Computed values

According to r2SCAN on r2SCAN+rVV10 geometries, Fe-substituted 2H-MoS₂ (P63/mmc, 4.17% of Mo replaced, N_Fe = 7.7×10²⁰ cm⁻³) (bulk van der Waals crystal, ordered neutral dopants, lattice fixed at undoped-host r2SCAN+rVV10 values, mm2 (C2v) site, without spin-orbit coupling) (remark: not checked against measurements; another form is close in energy, and other methods may prefer it) has a fraction of the conduction band edge state on iron of 5.9 % and a CBM exchange splitting ΔEex (minority − majority) of -0.081 eV.